Computed values

Formula	Functional	Remark	Result
isolated Ti(ads) on biaxially strained Cu(110) (ε = −3%, compressive)	transition-state theory on RPBE with r2SCAN+rVV10's prefactor	not checked against measurements; the adatom is metastable, as it's lower once it enters or rearranges the surface; the prefactor is assumed, and may be tenfold off; only a scale, as the barrier is under 3 kT	exchange frequency per pathway with a surface atom at 100 °C 1.9e+11 s⁻¹; exchange frequency per pathway with a surface atom at 250 °C 4e+11 s⁻¹; exchange frequency per pathway with a surface atom at 400 °C 6.1e+11 s⁻¹
Au/Mo(100) (single adatom)	transition-state theory on PBEsol	the same calculation in r2SCAN+rVV10 missed its lab check on barriers; probably depends on the cell's size; the prefactor is assumed, and may be tenfold off	exchange frequency per pathway with a surface atom at 25 °C 7.9e-05 s⁻¹; exchange frequency per pathway with a surface atom at 100 °C 0.14 s⁻¹; exchange frequency per pathway with a surface atom at 250 °C 750 s⁻¹; exchange frequency per pathway with a surface atom at 400 °C 87000 s⁻¹
Ti/Rh(110) (single adatom)	transition-state theory on r2SCAN+rVV10 with PBEsol's prefactor	this method missed its lab check on barriers; the adatom is metastable, as it's lower once it enters or rearranges the surface; the slab's magnetism may be an artefact; the prefactor is assumed, and may be tenfold off	exchange frequency per pathway with a surface atom at 25 °C 3.3e+08 s⁻¹; exchange frequency per pathway with a surface atom at 100 °C 1.8e+09 s⁻¹; exchange frequency per pathway with a surface atom at 250 °C 1.2e+10 s⁻¹; exchange frequency per pathway with a surface atom at 400 °C 3.6e+10 s⁻¹